DFT results

compound	space group	case	theory	remark	result
Ta3Nb3AsP5	P1	substitutional Ti impurity at the Ta site (next to 4 As and 2 P), 1 in 12	HSE06	-	ΔE_sub -0.41 eV
ordered CdSiP0.5As1.5	C2	substitutional Ge impurity at the P site, 1 in 4	PBEsol	doubtful: the moment doesn't fit the electron count, so bands are partly filled on this k-mesh	calculated largest spacing between adjacent energy levels near the Fermi level 0.589 eV; calculated E_gap (HOMO-LUMO) 0.000 eV